Relaxed structures from a DFT study of Hf(NH2)Cp adsorbed on Hf/N-terminated HfN(100)

They can include metastable forms and reference structures, such as a clean host or a free molecule. Learned potentials proposed many of the starting structures, and made any amorphous part.

A slab (C5H7Hf41N41), relaxed in rev-vdW-DF2 with the first 40 atoms held:
94
Lattice="10.1277 0 0 0 10.1277 0 0 0 25" pbc="T T F"
N 0.01 0 6
Hf 5.074 0 6
N 3.048 1.013 6
Hf 8.112 1.013 6
Hf 1.023 2.026 6
N 6.087 2.026 6
Hf 4.061 3.038 6
N 9.125 3.038 6
N 2.035 4.051 6
Hf 7.099 4.051 6
Hf 0.01 5.064 6
N 5.074 5.064 6
Hf 3.048 6.077 6
N 8.112 6.077 6
N 1.023 7.089 6
Hf 6.087 7.089 6
N 4.061 8.102 6
Hf 9.125 8.102 6
Hf 2.035 9.115 6
N 7.099 9.115 6
Hf 0.01 0 8.265
N 5.074 0 8.265
Hf 3.048 1.013 8.265
N 8.112 1.013 8.265
N 1.023 2.026 8.265
Hf 6.087 2.026 8.265
N 4.061 3.038 8.265
Hf 9.125 3.038 8.265
Hf 2.035 4.051 8.265
N 7.099 4.051 8.265
N 0.01 5.064 8.265
Hf 5.074 5.064 8.265
N 3.048 6.077 8.265
Hf 8.112 6.077 8.265
Hf 1.023 7.089 8.265
N 6.087 7.089 8.265
Hf 4.061 8.102 8.265
N 9.125 8.102 8.265
N 2.035 9.115 8.265
Hf 7.099 9.115 8.265
Hf 5.078 0.01 10.528
Hf 8.106 1.034 10.527
Hf 1.009 2.029 10.518
Hf 4.081 3.043 10.528
Hf 10.109 5.055 10.526
Hf 3.057 6.065 10.52
N 8.111 6.079 10.543
Hf 6.093 7.059 10.525
Hf 9.117 8.082 10.518
Hf 2.035 9.111 10.518
N 3.043 1.014 10.554
N 6.092 2.033 10.553
N 9.12 3.041 10.568
N 2.032 4.048 10.562
Hf 7.101 4.054 10.629
N 5.075 5.056 10.568
N 1.022 7.079 10.555
N 4.067 8.101 10.561
N 7.099 9.11 10.552
N 0.004 10.122 10.557
Hf 3.029 1.005 12.7
Hf 2.03 4.045 12.708
Hf 1.033 7.089 12.699
Hf 4.051 8.108 12.709
Hf 7.102 9.107 12.688
Hf 0.016 10.107 12.704
N 8.12 0.973 12.81
Hf 6.061 1.975 12.778
N 4.027 3.019 12.811
Hf 9.177 2.993 12.812
N 7.105 4.062 12.816
N 0.031 5.066 12.813
Hf 5.008 5.084 12.812
Hf 8.131 6.107 12.832
N 6.072 7.107 12.811
N 9.134 8.116 12.817
N 2.032 9.108 12.844
N 5.061 10.1 12.833
N 1.031 2.011 12.86
N 3.032 6.078 12.861
Hf 7.083 4.019 14.929
H 5.613 1.06 14.957
N 8.049 5.959 15.12
C 6.021 1.886 15.561
H 8.97 5.953 15.572
H 7.486 6.691 15.569
H 8.123 1.194 15.97
H 4.194 3.138 15.96
C 7.311 1.879 16.193
C 5.231 2.909 16.187
C 7.3 2.878 17.198
C 6.027 3.509 17.194
H 8.14 3.139 17.84
H 5.723 4.337 17.831

A slab (C5H7Hf41N41), relaxed in rev-vdW-DF2 with the first 40 atoms held:
94
Lattice="10.1277 0 0 0 10.1277 0 0 0 25" pbc="T T F"
N 0.01 0 6
Hf 5.074 0 6
N 3.048 1.013 6
Hf 8.112 1.013 6
Hf 1.023 2.026 6
N 6.087 2.026 6
Hf 4.061 3.038 6
N 9.125 3.038 6
N 2.035 4.051 6
Hf 7.099 4.051 6
Hf 0.01 5.064 6
N 5.074 5.064 6
Hf 3.048 6.077 6
N 8.112 6.077 6
N 1.023 7.089 6
Hf 6.087 7.089 6
N 4.061 8.102 6
Hf 9.125 8.102 6
Hf 2.035 9.115 6
N 7.099 9.115 6
Hf 0.01 0 8.265
N 5.074 0 8.265
Hf 3.048 1.013 8.265
N 8.112 1.013 8.265
N 1.023 2.026 8.265
Hf 6.087 2.026 8.265
N 4.061 3.038 8.265
Hf 9.125 3.038 8.265
Hf 2.035 4.051 8.265
N 7.099 4.051 8.265
N 0.01 5.064 8.265
Hf 5.074 5.064 8.265
N 3.048 6.077 8.265
Hf 8.112 6.077 8.265
Hf 1.023 7.089 8.265
N 6.087 7.089 8.265
Hf 4.061 8.102 8.265
N 9.125 8.102 8.265
N 2.035 9.115 8.265
Hf 7.099 9.115 8.265
N 0.007 -0.001 10.543
Hf 8.132 1.005 10.518
Hf 1.031 1.997 10.526
Hf 4.058 3.025 10.518
Hf 7.104 4.051 10.518
Hf 0.021 5.073 10.521
Hf 3.044 6.097 10.528
Hf 6.077 7.093 10.528
Hf 9.156 8.109 10.525
Hf 5.052 10.122 10.527
N 3.046 1.008 10.567
N 6.093 2.019 10.557
N 9.135 3.038 10.554
N 2.038 4.047 10.562
N 5.072 5.059 10.553
N 8.113 6.083 10.561
N 1.03 7.091 10.568
N 4.054 8.107 10.553
Hf 2.033 9.117 10.628
N 7.105 9.115 10.552
Hf 6.107 2.031 12.703
Hf 9.125 3.049 12.699
Hf 2.041 4.045 12.708
Hf 5.082 5.044 12.699
Hf 8.107 6.067 12.709
Hf 7.108 9.118 12.688
N 5.114 0.008 12.81
Hf 10.108 0.019 12.833
N 8.098 1.022 12.816
Hf 3.093 1.065 12.811
N 1.021 2.047 12.812
N 7.106 4.048 12.846
N 3.068 6.042 12.811
Hf 1.004 7.024 12.812
N 6.114 7.077 12.832
Hf 4.111 8.076 12.778
N 9.108 8.088 12.811
N 2.024 9.121 12.815
N 4.076 3.047 12.86
N 0.009 5.048 12.861
Hf 2.071 9.102 14.928
H 5.011 7.599 14.955
N 0.126 10.063 15.119
H 0.128 0.855 15.576
C 4.196 8.03 15.558
H 9.524 9.496 15.567
H 4.919 0.003 15.918
H 2.927 6.226 16.009
C 3.169 7.265 16.21
C 4.227 9.331 16.165
C 2.592 8.089 17.209
C 3.238 9.354 17.179
H 2.994 0.082 17.806
H 1.768 7.808 17.862
